m-hafnium(IV) oxide, nearest-neighbor Sr$_{Hf}$–H$_{i}$ pair, charge 0, spin 1/2, about C1 symmetry, nucleus: Sr with 7 O at 2.30 to 2.49 Å and 1 H at 2.75 Å, part of the defect, 2.36 Å from the atom with the most spin | DD-PBE0 on HSE06 geometries (remark: this charge is never the stable one; the isotropic part lacks core polarization) | isotropic HFC of ⁸⁷Sr: -18.0 MHz | ⁸⁷Sr anisotropic hyperfine coupling b (A∥ = a + 2b): -5.65 MHz